Simulation summary

We ran DFT (LDA) on ScGaN2 in P4/mmm and found that its computed E_gap is 0.00 eV.
When C8NSi9 in Cm, #8 (middle dopant–dopant configuration) is calculated with PET-MAD-S 1.6 (machine-learned potential), the pair interaction energy E_int (negative values indicate attraction) is 0.685 eV.
We ran DFT-PBE on the (110) surface of HfTi2N2O in I4mm (4.3 Å film) and found that its work function φ is 2.34 eV.
We ran optB88-vdW on substitutional S (SSe) in Se in Pm-3m, #221 (1 out of 64) (remark: doubtful: it includes the strain energy of another functional's geometry) and found that its energy of substitution is 0.24 eV.